| Formula | Functional | Remark | Hopping diffusion barrier in the easiest direction [eV] |
|---|---|---|---|
| Sb/Au(111) (single adatom) | r²SCAN+rVV10 | this method missed its lab check on barriers | 0.216 |